DFT results

- PtCu6O8 (Pmmm, no. 47): r2SCAN G 25 GPa, Young's modulus of elasticity 71 GPa
- trirutile magnesium antimonate: r2SCAN G 107 GPa, Young's modulus of elasticity 270 GPa
- Hf3SnO8 (Pmmm): r2SCAN G 106 GPa, Young's modulus of elasticity 274 GPa
- Zr2Ge2SbTe (Pmma): r2SCAN G 57 GPa, Young's modulus of elasticity 143 GPa
- B-vanadia (C2/c, no. 15): r2SCAN+U+rVV10 G 71 GPa, Young's modulus of elasticity 184 GPa
- bixbyite-type dititanium trioxide: r2SCAN+U G 65 GPa, Young's modulus of elasticity 175 GPa [experiment: Ti2O3 (R-3c): shear modulus = 94.5 GPa]
- Cu2Pd3Ba (P6/mmm, no. 191): r2SCAN G 45 GPa, Young's modulus of elasticity 119 GPa
- Mo5N9 (P-6m2, no. 187): r2SCAN G 212 GPa, Young's modulus of elasticity 529 GPa
- rock-salt tin(II) selenide (Fm-3m, no. 225): r2SCAN+rVV10 G 33 GPa, Young's modulus of elasticity 83 GPa [experiment: SnSe (Pnma): Young's modulus = 26.4 GPa (ultrasonic pulse echo); SnSe (α, Pnma): shear modulus = 16 GPa]
- Y3Si2 (P4/mbm, no. 127): r2SCAN G 57 GPa, Young's modulus of elasticity 138 GPa
- InBiK2S4 (P2/c, no. 13): r2SCAN+rVV10 G 27 GPa, Young's modulus of elasticity 68 GPa
- W5Si3 (P4/nmm): r2SCAN G 177 GPa, Young's modulus of elasticity 436 GPa